Simulation summary

At the LAK on r2SCAN geometries level, an In atom (bonded to 5 O; 3.79 Å from the defect) at interstitial H (charge -1; as H on metal; nearest metals In at 1.7 Å, In at 3.0 Å, Ga at 3.2 Å, In at 3.3 Å and Zn at 3.6 Å) in amorphous InGaZnO4 of low density (4.75 g/cm³) (remark: such values missed their lab check, which had only other elements; a learned potential made the glass; usually not the lowest form at this charge) shows a ¹¹⁵In NMR quadrupolar coupling parameter C_Q of 69 MHz.